Calculated properties

compound; symmetry; case; method; remark; result
RuH; Fm-3m; (110) surface, 7.0 Å film; OFR2; -; D(E) averaged from about 0.2 eV below to about 0.2 eV above EF 0.879 states/eV per atom
ZrPt2Se4Te2; Cm; sheet, 2 layers; optB88-vdW; -; D(E) averaged from about 0.2 eV below to about 0.2 eV above EF 0.176 states/eV per atom
AgMgSr6; -; thin (100)-oriented layer, t_film ≈ 9 Å, surface ∥ parent {110}_tet, Zn replacing the outermost Mg; HSE06; -; D(E) averaged from about 0.2 eV below to about 0.2 eV above EF 0.930 states/eV per atom
Ir5Cr; Cmmm, no. 65; -; r2SCAN; -; "D(E) averaged from about 0.2 eV below to about 0.2 eV above EF 0.696 states/eV per atom; spin polarization near the Fermi level 25.45 %; largest local spin magnetic moment μ_spin 2.204 μ_B"
TiRu3Al2; Cmmm; (010) surface, 12.7 Å film; HSE06; -; D(E) averaged from about 0.2 eV below to about 0.2 eV above EF 0.446 states/eV per atom
WTa5; Cmmm, no. 65; (010) surface, 6.9 Å thin film; r2SCAN; -; D(E) averaged from about 0.2 eV below to about 0.2 eV above EF 1.176 states/eV per atom
Sc2Fe2CSn2; C2/m, no. 12; (010) surface, 5.1 Å thin film; r2SCAN+rVV10; -; "D(E) averaged from about 0.2 eV below to about 0.2 eV above EF 0.476 states/eV per atom; spin polarization near the Fermi level -14.63 %; largest local spin magnetic moment μ_spin 2.419 μ_B"
GaCu4Te5; R3m, no. 160; (11-20) surface, 8.3 Å thin film; PBEsol; -; D(E) averaged from about 0.2 eV below to about 0.2 eV above EF 0.508 states/eV per atom
AgZrSc4; P4/mmm, no. 123; (110) surface, 9.0 Å thin film; SG4; -; D(E) averaged from about 0.2 eV below to about 0.2 eV above EF 1.724 states/eV per atom
Cu5AgPt4; -; thin (101)-oriented layer, t_film ≈ 8 Å, surface ∥ parent {501}_tet, Ru replacing the outermost Cu; HSE06; -; "D(E) averaged from about 0.2 eV below to about 0.2 eV above EF 0.394 states/eV per atom; spin polarization near the Fermi level -3.27 %; largest local spin magnetic moment μ_spin 1.956 μ_B"
Mo4W2Ta; Cm, no. 8; -; PBEsol; -; "D(E) averaged from about 0.2 eV below to about 0.2 eV above EF 0.456 states/eV per atom; Voigt–Reuss–Hill shear modulus 131.1 GPa; VRH Young's modulus 340.8 GPa; VRH Poisson's ratio 0.299; longitudinal wave velocity of the polycrystalline aggregate 5.702 km/s; transverse sound velocity vt of the polycrystalline aggregate 3.051 km/s"
Pt3Ag2; R-3m; -; optB86b-vdW; -; D(E) averaged from about 0.2 eV below to about 0.2 eV above EF 0.851 states/eV per atom
Pd2La2Te; P4/mbm, no. 127; (100) surface, 3.9 Å thin film; r2SCAN; -; D(E) averaged from about 0.2 eV below to about 0.2 eV above EF 0.308 states/eV per atom
Cu4PtCo; P-3m1, no. 164; -; HSE06; -; "D(E) averaged from about 0.2 eV below to about 0.2 eV above EF 0.296 states/eV per atom; spin polarization near the Fermi level -19.36 %; largest local spin magnetic moment μ_spin 2.150 μ_B"
YNiIn2; Cmcm; (001) surface, 14.5 Å film; PBEsol; -; D(E) averaged from about 0.2 eV below to about 0.2 eV above EF 0.702 states/eV per atom
InSc2S; R-3m, no. 166; -; HSE06; -; "D(E) averaged from about 0.2 eV below to about 0.2 eV above EF 0.390 states/eV per atom; average vF 5.375 10⁵ m/s"
CuNi3Co2; P-3m1, no. 164; (0001) surface, 6.1 Å thin film; SOGGA; -; "D(E) averaged from about 0.2 eV below to about 0.2 eV above EF 1.416 states/eV per atom; largest local spin magnetic moment μ_spin 1.778 μ_B"
HfTa5Mo4; P4/mmm; (110) surface, 4.5 Å film; HSE06; doubtful; D(E) averaged from about 0.2 eV below to about 0.2 eV above EF 0.884 states/eV per atom
Ga3NiIr2Ti3; P-62m, no. 189; (10-10) surface, 6.1 Å thin film; HSE06; -; D(E) averaged from about 0.2 eV below to about 0.2 eV above EF 0.717 states/eV per atom
AlPt8; I4/mmm, no. 139; (100) surface, 12.4 Å thin film; HSEsol; -; D(E) averaged from about 0.2 eV below to about 0.2 eV above EF 0.692 states/eV per atom
V2WFe; Fm-3m; (110) surface, 4.2 Å film; PBEsol; -; D(E) averaged from about 0.2 eV below to about 0.2 eV above EF 1.329 states/eV per atom
AuCaBa2; R3m, no. 160; (11-20) surface, 6.7 Å thin film; HSE06; -; D(E) averaged from about 0.2 eV below to about 0.2 eV above EF 1.018 states/eV per atom
InTi5; Amm2, no. 38; (010) surface, 7.3 Å thin film; r2SCAN+D3(BJ); -; D(E) averaged from about 0.2 eV below to about 0.2 eV above EF 1.315 states/eV per atom
GaRhRuTa; I-4m2, no. 119; (100) surface, 4.1 Å thin film; AM05; -; D(E) averaged from about 0.2 eV below to about 0.2 eV above EF 0.835 states/eV per atom